SnZrSi<sub>2</sub>O<sub>8</sub> (I-4) (biaxially strained by -3% in the (001) plane) was studied in HSE06, where its onset of strong absorption (10 per μm) equals 5.908 eV, its reflectance at 589 nm equals 10.06 %, its refractive index at 589 nm equals 1.929, its extinction coefficient at 589 nm equals 0.000, its refractive index at 193 nm equals 2.312 and its extinction coefficient at 193 nm equals 0.303.